silicon-I, nearest-neighbor H_i–Ag_Si pair, charge +1, spin 1/2, about C1 symmetry, nucleus: Si with 4 Si at 2.35 to 2.36 Å, 3.75 Å from the atom with the most spin | DD-PBE0 on HSE06 geometries | integrated spin magnetization in the atom's Voronoi volume: 0.035 electrons
4H-SiC (P63mc), Mn on Si's site, 4H polytype, charge -1, spin 2, on the quasi-cubic site of Si, about Cs symmetry, nucleus: C with 3 Si at 1.85 to 1.87 Å and 1 Mn at 2.01 Å, 2.01 Å from the atom with the most spin | r2SCAN on HSE06 geometries | integrated spin magnetization in the atom's Voronoi volume: -0.094 electrons
monoclinic hafnia, Ni_i, charge -1, spin 1/2, about C1 symmetry, nucleus: Hf with 7 O at 2.06 to 2.32 Å and 1 Ni at 2.56 Å, 2.56 Å from the atom with the most spin | r2SCAN on HSE06 geometries (remark: this charge is never the stable one) | integrated spin magnetization in the atom's Voronoi volume: 0.108 electrons